First-principles data

Formula & Symmetry & Case & Theory & Result \\
\hline
orthorhombic TaSiC$_2$ & Pmm2, no. 25 & using the GeSiC$_2$ cell parameters & r2SCAN & density of states within about 0.2 eV of the Fermi energy 0.225 states/eV per atom; Fermi velocity averaged over the Fermi surface 6.129 10⁵ m/s \\
orthorhombic CuAgF$_2$ & Pmma, no. 51 & - & LDA & density of states within about 0.2 eV of the Fermi energy 0.776 states/eV per atom \\
epsilon-Cu$_3$Sn & Pmmn, no. 59 & [010]–[100] shear strain: +1.5% & optPBE-vdW & density of states within about 0.2 eV of the Fermi energy 0.278 states/eV per atom; E$_{strained}$ − E$_{unstrained}$ 0.553 meV per atom; τ 0.795 GPa \\
tetragonal Ti$_2$MnPt$_2$CuMg$_2$ & P$\bar{4}$m2, no. 115 & - & r2SCAN & density of states within about 0.2 eV of the Fermi energy 0.387 states/eV per atom; arithmetic mean of the Voigt and Reuss shear moduli 75.37 GPa; VRH Young's modulus 194.5 GPa; stiffness matrix element C11 266.1 GPa; stiffness matrix element C12 83.21 GPa; stiffness matrix element C13 119.5 GPa \\
hexagonal HfAuZn$_4$ & P6/mmm, no. 191 & -2.4% [0001] uniaxial strain & TPSS & density of states within about 0.2 eV of the Fermi energy 0.351 states/eV per atom \\
cubic TaPt$_3$ & Pm$\bar{3}$m, no. 221 & (110)-plane biaxial strain: -2% & r2SCAN & density of states within about 0.2 eV of the Fermi energy 1.029 states/eV per atom; Fermi velocity averaged over the Fermi surface 2.762 10⁵ m/s; E$_{strained}$ − E$_{unstrained}$ 9.289 meV per atom; avg. in-plane stress (+ = tension) -3.870 GPa \\
HfNbPtS6 & P3m1 & - & r2SCAN & density of states within about 0.2 eV of the Fermi energy 0.261 states/eV per atom \\
rhombohedral KLiHgAs & R3m, no. 160 & - & SCAN & density of states within about 0.2 eV of the Fermi energy 0.587 states/eV per atom; Fermi velocity averaged over the Fermi surface 3.121 10⁵ m/s \\